Formula	Space group	System	Theory	Remark	Result
LuAlSi2O7	C2	-	PBEsol	-	static dielectric constant 11
Mg5CdO6	P4/mmm	-	r2SCAN	-	density 4.510 g/cm³; mean distance to the nearest neighbour 2.078 Å; lattice constant a 3.063 Å; lattice constant c 12.95 Å; mean distance from the Cd site to its 6 nearest neighbours 2.233 Å
tantalum molybdenum nitride TaMoN2	Cmc21	fixed TaNbN2 cell	WC	-	density of states within about 0.2 eV of the Fermi level 0.462 states/eV per atom
BiIn3S2Te4	R3m	-	r2SCAN+D3(BJ)-ATM+SOC	doubtful: it includes the strain energy of another functional's geometry	formation energy -0.4 eV per atom
manganese zinc telluride MnZn3Te4	P-42m	-	vdW-DF2	-	mean electron effective mass 0.87 electron masses
Ta2NbSi2C5	P3m1	-	PBEsol+DMFT	-	largest lasting moment of a d shell in the paramagnet 0.033 μB; largest instantaneous moment of a d shell 1.609 μB; mass enhancement of the quasiparticles 1.012
tetragonal BaO2	I4/mmm	+4.5% shear strain between [001] and [110]	DSH	doubtful: differences from other cells or methods may come from unequal k-meshes, smearings or other settings	theoretical smallest direct gap 5.460 eV
Ba2SiS4	P21/m	on the lattice of Sr2SiS4	HSE06	without LO-TO splitting	highest zone-center phonon frequency 562 cm⁻¹
Zr6N	P-31m	-	PET-MAD-S 1.6 (machine-learned potential)	-	bulk modulus 99 GPa
cadmium mercury zinc selenide CdHgZn3Se5	R3m	-	Stillinger-Weber (force field)	-	bulk modulus 61 GPa
intermetallic Mg7Ga	P-6m2	-	PBEsol	-	resistivity from phonons at 300 K (in the basal plane) 10.94 μΩ cm; resistivity from phonons at 300 K (along c) 10.07 μΩ cm; electron-phonon coupling constant λ 0.395; electrons' mean free path at 300 K 11.49 nm
barium strontium niobium oxide BaSrNb2O6	Fm-3m	at p = 7.5 GPa	PBEsol+DMFT	-	largest lasting moment of a d shell in the paramagnet 0.158 μB; largest instantaneous moment of a d shell 1.485 μB; mass enhancement of the quasiparticles 1.207